compound & space group & functional & remark & total magnetic moment per atom [μB/atom] \\
\hline
BaSe2O5 (barium diselenite) & P21/c, no. 14 & DFT-HSE06 & - & 0.00 \\
ZnVO3 & C2/c, no. 15 & r2SCAN+U & the magnetic order is undecided & 0.20 \\
Pd4Cu3Sb & P4/mmm, no. 123 & r2SCAN+rVV10 & - & 0.00 \\
Be2Pb2SbP3 & C2, no. 5 & DFT-r2SCAN & - & 0.00 \\
Ba2CuWO6 & I4/mmm & DFT-r2SCAN & - & 0.00 \\
CsWF7 (cesium heptafluorotungstate(VI)) & Pa-3, no. 205 & DFT-r2SCAN & - & 0.00 \\
PdSeO3 (palladium selenite) & P21/m, no. 11 & optB86b-vdW & - & 0.00 \\
La7LuAg8O16 & P-1, no. 2 & r2SCANh & - & 0.00 \\
YGa & Pm-3m, no. 221 & DFT-r2SCAN & - & 0.00 \\
Ti3GaC2 & P63/mmc, no. 194 & DFT-r2SCAN & - & 0.00 \\
NpNbO4 & C2/c, no. 15 & DFT-r2SCAN & - & 0.00 \\
La3YO6 & Ia-3, no. 206 & DFT-r2SCAN & - & 0.00 \\